Computed values

We ran r2SCAN on Zr2Fe7 (C2/m) and found that its net magnetization is 1.73 μ_B/atom.

We ran r2SCAN+rVV10 on HoClF₂ (Pnma) (remark: 4f moments left out) and found that its net magnetization is 0.00 μ_B/atom.

When tistarite (Ti₂O₃) is calculated with r2SCAN, the net magnetization is 0.00 μ_B/atom.

We ran r2SCAN0 on PrCs₃O₃ (C2/m) (remark: 4f moments left out) and found that its net magnetization is 0.00 μ_B/atom.

When RhBiTe (P2₁3) is calculated with r2SCAN+rVV10, the net magnetization is 0.00 μ_B/atom.

When CuNd₂KS₄ (Cmcm) is calculated with r2SCAN+rVV10 (remark: 4f moments left out), the net magnetization is 0.00 μ_B/atom.

When NiCoTi₂ (P4/mmm) is calculated with r2SCAN, the net magnetization is 0.00 μ_B/atom.

When CdCu₂GeTe₂S₂ (C2) is calculated with HSE06, the net magnetization is 0.00 μ_B/atom.